At the DFT (r2SCAN) level, tetragonal IrRuBaP2 in I-4m2, #119 shows a volume of 20 Å³/atom.